{"formula": "C6PbSi5", "sg": "#156", "case": "(0001) in-plane biaxial strain of -3.6%", "xc": "LDA", "average volume per atom [Å^3/atom]": 10.4}